{"formula": "Nb2Hf4C3N3", "sg": "No. 10", "xc": "HSE06", "density of states within about 0.4 eV of the Fermi level [states/eV per atom]": 0.228}
{"formula": "SnRhLu", "sg": "No. 157", "case": "substitutional Cu on the Rh site (CuRh) (next to 6 Lu and 3 Sn), 1 in every 9 substituted", "xc": "HSE06", "density of states within about 0.4 eV of the Fermi level [states/eV per atom]": 0.345}